Simulation summary

Compound  Case  Functional  Remark  Core-level Ru 3d5/2 binding-energy shift (relative to the substrate's own line) [eV]
bare (110) face of RuAl  surface Ru atom (bonded to 6 Al and 4 Ru, and to 2 C and Co of the adsorbate; 0.3 Å above the adsorbate-free surface's top heavy atom; one of 2 alike) beside intact adsorbed CoCp2, adsorbed at an areal density of 1.00/nm²  PBEsol ΔSCF on r2SCAN+rVV10 geometries  its lab check passed, but had no case like this; partly dissociated, with a bond stretched by over 18%; at best metastable, as a reacted form is lower  0.43